BaCdLa2O5 (Immm, #71); DFT-PBEsol (remark: without LO-TO splitting); highest zone-center phonon frequency: 756 cm-1